Calculated properties

Q: What does HSE06 on r²SCAN geometries give for a Ga atom (neighbours O at 1.83, 1.86 and 1.87 Å; H at 1.58 Å; nearest metal Ga at 2.93 Å; 1.58 Å from the defect) at an O vacancy holding two H (charge 0; as two H on metals; the missing O was bonded to 3 Ga; nearest metals Ga at 1.9 Å, Ga at 2.0 Å, Ga at 2.1 Å, Ga at 3.7 Å and Ga at 3.9 Å) in amorphous ternary oxide containing indium and gallium in a mole ratio of 1 to 5 (remark: such values missed their lab check; a learned potential made the glass)?
A: The ⁷¹Ga QCC (C_Q) is -19.9 MHz and the electric field gradient asymmetry parameter is 0.17.

Task: estimate the HSE06 on r²SCAN geometries result for a Ga atom (bonded to 5 O at 1.85 to 2.00 Å) in amorphous form of Ga2O3 (defect-free quenched configuration #5) (remark: such values missed their lab check; a learned potential made the glass).
Answer: ⁷¹Ga QCC (C_Q) -27.8 MHz

Q: What does r2SCAN give for a Ga atom (bonded to 5 O; 3.39 Å from the defect) at an O vacancy holding one H (charge -1; as H on metal; the missing O was bonded to 1 In and 3 Ga; nearest metals Ga at 1.4 Å, Ga at 2.0 Å, Ga at 2.3 Å, In at 3.1 Å and Ga at 3.3 Å) in amorphous In-Ga oxide (In:Ga = 1:2) (remark: such values missed their lab check; a learned potential made the glass; metals trap two of the electrons, and in HSE06 such forms are almost never as stable as charge +1)?
A: The ⁷¹Ga QCC (C_Q) is 17.6 MHz and the electric field gradient asymmetry parameter is 0.34.

Q: What does HSE06 on r²SCAN geometries give for a Ga atom (bonded to 4 O at 1.83 to 1.89 Å) (the higher in coupling of 2 such) in amorphous ternary oxide containing gallium and zinc in a mole ratio of 2 to 1 (defect-free quenched configuration #3) (remark: such values missed their lab check; a learned potential made the glass)?
A: The ⁷¹Ga QCC (C_Q) is -10.7 MHz.

Task: estimate the r2SCAN result for a Ga atom (with a share of the trapped electrons; neighbours O at 1.84, 1.90 and 1.91 Å; nearest metal Ga at 2.44 Å; 4.29 Å from the defect) at interstitial H (charge -1; as a hydroxyl; nearest metals Ga at 2.2 Å, Zn at 2.5 Å, Ga at 2.5 Å, Ga at 2.7 Å and Ga at 3.1 Å) in amorphous ternary oxide containing gallium and zinc in a mole ratio of 5 to 1 (remark: such values missed their lab check; a learned potential made the glass; metals trap two of the electrons; includes a lasting rearrangement of the glass).
Answer: ⁷¹Ga QCC (C_Q) -26.1 MHz and electric field gradient asymmetry parameter 0.05

Task: estimate the HSE06 on r²SCAN geometries result for a Ga atom (bonded to 5 O; 3.66 Å from the defect) at an O vacancy (charge +2; the missing O was bonded to 2 In, 1 Ga and 1 Zn; nearest metals In at 2.3 Å, In at 2.5 Å, Ga at 2.5 Å, Zn at 2.5 Å and In at 3.3 Å) in a-In–Ga–Zn–O with cation ratio In:Ga:Zn = 1:2:1 (remark: such values missed their lab check; a learned potential made the glass).
Answer: ⁷¹Ga QCC (C_Q) 13.3 MHz

Task: estimate the r2SCAN result for a Ga atom (bonded to 5 O at 1.87 to 2.00 Å) in a-In–Ga–Zn–O with cation ratio In:Ga:Zn = 1:4:1 (defect-free quenched configuration #6) (remark: such values missed their lab check; a learned potential made the glass).
Answer: ⁷¹Ga QCC (C_Q) 9.0 MHz and electric field gradient asymmetry parameter 0.78

Q: What does LAK on r²SCAN geometries give for a Ga atom (bonded to 5 O; 2.99 Å from the defect) at interstitial H (charge +1; as a hydroxyl; nearest metals Ga at 2.4 Å, Ga at 2.5 Å, In at 2.7 Å, Ga at 2.9 Å and Ga at 3.0 Å) in a-In–Ga–Zn–O with cation ratio In:Ga:Zn = 2:3:1 (remark: such values missed their lab check; a learned potential made the glass)?
A: The ⁷¹Ga QCC (C_Q) is 19.1 MHz.

Task: estimate the LAK on r²SCAN geometries result for a Ga atom (bonded to 4 O; 3.66 Å from the defect) at an O vacancy holding two H (charge +2; as one H on metal and a hydroxyl; the missing O was bonded to 2 Ga and 1 Zn; nearest metals Ga at 1.7 Å, Ga at 1.9 Å, Zn at 2.3 Å, Zn at 2.7 Å and Ga at 3.4 Å) in amorphous ternary oxide containing gallium and zinc in a mole ratio of 1 to 1 (remark: such values missed their lab check; a learned potential made the glass).
Answer: ⁷¹Ga QCC (C_Q) 5.0 MHz

Q: What does HSE06 on r²SCAN geometries give for a Ga atom (bonded to 6 O; 3.08 Å from the defect) at interstitial H (charge -1; as a hydroxyl; nearest metals Ga at 2.5 Å, In at 2.5 Å, In at 2.7 Å, In at 2.7 Å and In at 2.8 Å) in amorphous ternary oxide containing indium and gallium in a mole ratio of 1 to 1 (remark: such values missed their lab check; a learned potential made the glass; it may ionize in a larger cell; metals trap two of the electrons, and in HSE06 such forms are almost never as stable as charge +1; includes a lasting rearrangement of the glass)?
A: The ⁷¹Ga QCC (C_Q) is -13.0 MHz.

Q: What does r2SCAN give for a Ga atom (bonded to 4 O; 3.54 Å from the defect) at an O vacancy holding one H (charge -1; as H on metal; the missing O was bonded to 1 In and 2 Ga; nearest metals Ga at 1.7 Å, Ga at 1.8 Å, In at 2.4 Å, Zn at 2.8 Å and Zn at 3.2 Å) in amorphous InGaZnO4 (remark: such values missed their lab check; a learned potential made the glass; metals trap two of the electrons, and in HSE06 such forms are almost never as stable as charge +1)?
A: The ⁷¹Ga QCC (C_Q) is -7.8 MHz and the electric field gradient asymmetry parameter is 0.89.

Q: What does r2SCAN give for a Ga atom (bonded to 4 O; 3.36 Å from the defect) at an O vacancy holding one H (charge +1; as H on metal; the missing O was bonded to 2 Ga and 1 Zn; nearest metals Ga at 1.8 Å, Ga at 1.8 Å, Zn at 2.6 Å, Zn at 3.2 Å and Ga at 3.4 Å) in a-In–Ga–Zn–O with cation ratio In:Ga:Zn = 1:3:6 (remark: such values missed their lab check; a learned potential made the glass)?
A: The ⁷¹Ga QCC (C_Q) is 10.0 MHz and the electric field gradient asymmetry parameter is 0.19.

Task: estimate the HSE06 on r²SCAN geometries result for a Ga atom (bonded to 4 O; 3.79 Å from the defect) at an O vacancy holding one H (charge +1; as H on metal; the missing O was bonded to 1 Ga and 3 Zn; nearest metals Ga at 1.7 Å, Zn at 2.0 Å, Zn at 2.3 Å, Zn at 2.4 Å and Zn at 3.4 Å) in amorphous ternary oxide containing gallium and zinc in a mole ratio of 1 to 5 (remark: such values missed their lab check; a learned potential made the glass).
Answer: ⁷¹Ga QCC (C_Q) 16.2 MHz

Q: What does LAK on r²SCAN geometries give for a Ga atom (bonded to 4 O; to 5 O without the defect; 1.99 Å from the defect) at an O vacancy (charge +2; the missing O was bonded to 1 In, 1 Ga and 2 Zn; nearest metals Ga at 2.0 Å, Zn at 2.1 Å, Zn at 2.5 Å, In at 2.7 Å and Ga at 3.5 Å) in amorphous In-Ga-Zn oxide (In:Ga:Zn = 1:3:2) (remark: such values missed their lab check; a learned potential made the glass; includes a lasting rearrangement of the glass)?
A: The ⁷¹Ga QCC (C_Q) is -17.3 MHz.

Task: estimate the LAK on r²SCAN geometries result for a Ga atom (bonded to 4 O; 3.89 Å from the defect) at an O vacancy holding one H (charge -1; as H on metal; the missing O was bonded to 1 Ga and 3 Zn; nearest metals Zn at 1.3 Å, Ga at 1.7 Å, Zn at 2.0 Å, Zn at 2.1 Å and Zn at 3.2 Å) in amorphous ternary oxide containing gallium and zinc in a mole ratio of 1 to 2 (remark: such values missed their lab check; a learned potential made the glass; it may ionize in a larger cell; metals trap two of the electrons, and in HSE06 such forms are almost never as stable as charge +1; the sign means little, as η is near 1).
Answer: ⁷¹Ga QCC (C_Q) -24.8 MHz